Simulation summary

tetragonal manganese gallium silicide MnGaSi in I4mm by r2SCAN meta-GGA → magnetization M 0.00 Bohr magnetons per atom
CaSi2Sb in P2/c by r2SCAN meta-GGA → ρ_calc 3.57 g/cc, energy above the lowest-energy combination of other phases 133 meV/atom, cohesion energy 3.91 eV atom⁻¹, total DOS at the Fermi energy 0.24 per eV per atom
hexagonal tantalum platinum carbide Ta5PtC4 in P63/mmc by DFT (PBEsol) → atomic volume 12.2 A^3/atom
monoclinic Sb2TeS2 in P2/c by optB86b-vdW → ρ_calc 5.18 g/cc, energy above the lowest-energy combination of other phases 125 meV/atom
monoclinic RuSi2O6 in P21 by r2SCAN meta-GGA → atomic volume 12.6 A^3/atom
monoclinic Sn3Cu2SiN4 in P21 by r2SCAN+rVV10 (remark: the magnetic order is undecided) → magnetization M 0.02 Bohr magnetons per atom
orthorhombic copper gold chromium oxide CuAuCrO5 in Cmme by PET-OMat, harmonic, on a structure that the potential relaxed and DFT didn't → wavenumber of the lowest-lying q = 0 optical phonon computed with an ML potential (negative for an unstable mode) 69 cm⁻¹, maximum phonon frequency at Γ from a machine-learned interatomic potential (no NAC) 936 cm⁻¹, lowest phonon frequency at cell-doubling wavevectors from a machine-learning potential (negative if imaginary) 23 cm⁻¹, most negative phonon frequency (MLIP, 0 if no imaginary modes) 0 cm⁻¹, highest phonon wavenumber calculated with a machine-learning force field 950 cm⁻¹, mean phonon frequency ⟨ω⟩ (MLIP) 362 cm⁻¹
monoclinic cadmium iron oxide Cd3Fe9O16 in Cc by r2SCAN+U → ρ_calc 5.58 g/cc
orthorhombic indium tantalum nitride InTa3N6 in Pna21 by r2SCAN meta-GGA → magnetization M 0.00 Bohr magnetons per atom
triclinic LiSi3BO8 in P1 by G0W0 with the Bethe-Salpeter equation (from r2SCAN) (remark: estimated for the indirect exciton, with the direct one at 8.46 eV) → calculated optical energy gap from BSE on top of G0W0 8.35 eV
hexagonal Zr-Nb-Fe compound Zr2Nb6Fe11 in P-6m2 by r2SCAN meta-GGA → bulk elastic modulus 152 GPa
orthorhombic silver platinum zirconium oxide Ag2PtZrO5 in Cmcm by r2SCAN meta-GGA → formation energy from the elements -1.40 eV atom⁻¹
orthorhombic yttrium iron silicide YFeSi in Pnma by DFT (PBEsol) → formation energy from the elements -0.63 eV atom⁻¹
BaSrRe2O6 in Fm-3m by HSE06 hybrid DFT → elastic modulus E at the HSE06 level 258 GPa, shear modulus (HSE06) 100 GPa, bulk modulus (K) 200 GPa
tetragonal Fe2NbLiSiP in P4/nmm, double counting: fixed, bands: r2scan, kelvin: 600 by r2SCAN+DMFT at 600 K with a fixed double counting, paramagnetic → DMFT spectral gap in the paramagnetic state 0.0 eV
orthorhombic Ho-Ni-Pb compound HoNiPb5 in Pmm2 by r2SCAN meta-GGA → formation energy from the elements -0.19 eV atom⁻¹
tetragonal CuMn3Ra2As3Te in P4/nmm by HSE06 hybrid DFT → calculated band gap 1.00 eV
orthorhombic lanthanum molybdenum nitride LaMo3N5 in Cmcm by r2SCAN meta-GGA → formation energy from the elements -0.66 eV atom⁻¹
tetragonal zinc beryllium selenide ZnBeSe2 in I-42d by r2SCAN meta-GGA → ρ_calc 4.88 g/cc, energy above the lowest-energy combination of other phases 10 meV/atom, cohesion energy 3.47 eV atom⁻¹
monoclinic Sb2SiSe5 in P21/c by r2SCAN+rVV10 → ρ_calc 4.94 g/cc, energy above the lowest-energy combination of other phases 19 meV/atom, cohesion energy 3.34 eV atom⁻¹
monoclinic manganese tungsten nitride Mn2WN3 in Cm by r2SCAN meta-GGA → atomic volume 12.4 A^3/atom
tetragonal molybdenum germanide MoGe in P4/mmm, ISPIN = 1 by r2SCAN+rVV10 → formation energy from the elements -0.09 eV atom⁻¹
tetragonal Mo-Fe-Ir-Pt compound Mo2Fe2IrPt2 in I4/mmm by r2SCAN meta-GGA → formation energy from the elements -0.26 eV atom⁻¹
orthorhombic strontium phosphide in Pnma, ISPIN = 1 by r2SCAN meta-GGA → atomic volume 30.2 A^3/atom